Computed values

## TaTi3CN3 in P-6m2
DFT-PBEsol results
softest optical mode frequency at q = 0 (negative if unstable): 130.6 cm^-1

## CuInMgS4Zn in I-4, [001], [110] shear strain component = +2.25%
DFT-r2SCAN results
strain energy: 1.302 meV per atom
τ: 0.879 GPa

## Ti2CO in R3m
PBEsol+DMFT results
calculated Eg: 0.00 eV

## Al6Co3NiTi2 in I4mm, P = 1.5 GPa
PET-OMAD-S (machine-learned potential) results
volume per atom: 12.7 Å³ per atom